First-principles data

| Crystal | Space group | Case | Functional | Elastic tensor component C$_{33}$ [GPa] | Elastic tensor component C$_{44}$ [GPa] | ν (Hill average) | Polycrystalline longitudinal sound velocity [km/s] | Polycrystalline shear wave velocity [km/s] | Debye temperature derived from elastic moduli [K] |
|---|---|---|---|---|---|---|---|---|---|
| tetragonal Na$_2$SiMoN$_4$ | I$\bar{4}$, no. 82 | keeping the Na$_2$GeMoN$_4$ lattice | PBEsol | 106.5 | 56.81 | 0.213 | 6.168 | 3.723 | 506.5 |